Calculated properties

Crystal  Space group  System  Functional  Remark  Result
Au8AgIn2  Immm  neutral Au vacancy (12-fold site), 33-atom cell, from the pure elements  PET-MAD-S 1.6 (machine-learned potential)  -  energy of formation 0.3 eV
Ir$_{3}$Co  P-6m2  -  DFT-r2SCAN  -  volume 14 Å3/atom
Sn2O3  R-3  -  MVS  -  median optical transition energy 6.452 eV
(001) NiAl$_{12}$ surface  Im-3  3.7 Å thick film  HSE12s  doubtful: it includes the strain energy of another functional's geometry  E$_{surf}$ 1.0 J/m^2
LaPt4Ni  P-31m  neutral La vacancy (next to 18 Pt), 36-atom cell, from the pure elements  SevenNet-0 (machine-learned potential)  -  energy of formation 5.7 eV
Ag$_{2}$HgSiSe$_{3}$Te  Cm  -  DFT-PBEsol  -  Debye temperature from elastic wave velocities 169.9 K
K$_{2}$P$_{2}$O$_{5}$F$_{2}$  C2/c  -  DFT-HSE06  -  computed maximum bandgap in the neighbourhood of the Fermi energy 6.947 eV; computed energy gap between occupied and unoccupied states 6.947 eV
GaSF  R3m  free-standing 2D crystal, 1 layer thick  HSE06+D3(BJ)  doubtful  ionization energy 7.8 eV